Compound  Space group  Case  Method  Remark  Formation energy E_f [eV]
AlB2-type ScB2  -  neutral B vacancy (VB), B-rich  r2SCAN meta-GGA  -  3.45
tetragonal Ba2US6  P4_2/nmc  neutral S vacancy (VS), 8g (0.25, 0.56, 0.42), sulfur-rich growth  r²SCAN+rVV10  -  0.58
beta-SrGe(PO4)2  -  neutral Sr vacancy (VSr), Sr-rich  r2SCAN meta-GGA  -  12.00
orthorhombic MnB4  Pnnm  neutral B vacancy (VB), 4g (0.23, 0.68, 0), boron-rich growth  r2SCAN meta-GGA  -  1.36
rhombohedral GaAlAsP  R3m  neutral As vacancy (VAs), As-rich  r2SCAN meta-GGA  -  4.01
tetragonal Zn4BeS5  I-4m2  neutral S vacancy (VS), S-rich chemical potential, lattice site 2c, frac. coords. [0, 0.5, 0.25]  r2SCAN meta-GGA  -  3.90
hexagonal YCo4B  P6/mmm  neutral B vacancy (VB), B-rich  r2SCAN meta-GGA  -  1.66
brucite (Mg(OH)2)  -  neutral Mg vacancy (VMg), Mg-rich  r²SCAN+rVV10  -  9.44
double perovskite Ba2InNbO6  -  neutral O vacancy (VO), O-rich  r2SCAN meta-GGA  -  5.05
Cu5Ag2  C2/m  neutral Cu vacancy, site 4i at 0.46 0 0.28, Cu-rich  r2SCAN meta-GGA  -  0.85
LaRu2Al2B  P4/mmm  neutral Ru vacancy, Ru-rich  r2SCAN meta-GGA  -  2.91
half-Heusler TiNiSb  -  neutral Ti vacancy (VTi), Ti-rich  r2SCAN meta-GGA  -  -0.51
monoclinic Sr4Ga2O7  P2_1/c  neutral Ga vacancy (VGa), 4e site (0.07, 0.57, 0.71), under Ga-rich conditions  r2SCAN meta-GGA  -  7.02
La2Cu2Al  C2/c  neutral Al vacancy, Al-rich  r2SCAN meta-GGA  ends as Cu on Al's site beside a vacancy of Cu  1.48
Y4CS  P2/m  neutral Y vacancy, site 2m at 0.24 0 0.77, Y-rich  r2SCAN meta-GGA  -  2.57
cuprite (Cu2O)  -  neutral O vacancy (VO), O-rich  r2SCAN meta-GGA  -  2.39